Interstitial V at the perfect screw dislocation in silicon (space group Fd3̄m, no. 227) (Burgers vector 1/2⟨110⟩, line along ⟨110⟩, core structure: glide set, reconstructed with a double period, one defect per 15.4 Å of line) was studied in r²SCAN (remark: this method missed its lab check; the clean core has a lower form, which was corrected for), where its dislocation binding energy of the defect with charge +1, positive if attractive equals 0.41 eV and its dislocation binding energy of the defect with charge 0, positive if attractive equals 0.69 eV.

Substitutional Cl on the C site at the Si core of the basal 90° Shockley partial dislocation in silicon carbide (space group P6₃mc, no. 186) (4H polytype, Burgers vector 1/3⟨1-100⟩, line along ⟨11-20⟩, glide plane (0001), core structure: glide set, with the single-period reconstruction, one defect per 12.3 Å of line) was studied in dielectric-dependent r²SCAN hybrid on r²SCAN geometries (remark: the same calculation in r2SCAN missed its lab check in Si; an electronic state is unsure), where its Eb to the dislocation (Eb > 0 attractive), EF at midgap, q_core = +1, q_bulk = +3 equals 1.85 eV.

Substitutional Ti on the Ga site at the As core of the Lomer edge dislocation in gallium arsenide (space group F4̄3m, no. 216) (Burgers vector 1/2⟨110⟩, line along ⟨110⟩, glide plane (001), core structure: 5/7 ring, one defect per 16.0 Å of line) was studied in HSE06 on r²SCAN geometries (remark: the same calculation in r2SCAN missed its lab check in Si; may be much too strong, as the cell's other dislocations add to the shear; the crystal between the cell's cores is strongly sheared), where its dislocation binding energy of the defect with charge 0, positive if attractive equals 0.48 eV.